DFT results

Compound	Symmetry	Functional	Remark	ΔH_f [eV atom⁻¹]
FeMnPt4Ni4	P4mm	PET-OMat-S (machine-learned potential)	not the ground state	-0.15
Ga2Hg3O6	R-3c	GGA-PBEsol	-	-0.80
Fe3PtZr8	C222	HSE	doubtful: it includes the strain energy of another functional's geometry	0.01
Br6SbSnTl	P312	PET-OMAD-S (machine-learned potential)	-	-0.82
Cu3GeIn2	Amm2	vdW-DF-C09	-	0.19
C6H8Cl2N2Ni	P2/c	r2SCAN+rVV10	-	-0.28
ReS2Se4Ti2	P3m1	MACE-MPA-0 (machine-learned potential)	doubtful: it includes the strain energy of another functional's geometry	-0.75
CrPt6Tl	P4/mmm	SevenNet-l3i5 (machine-learned potential)	-	-0.19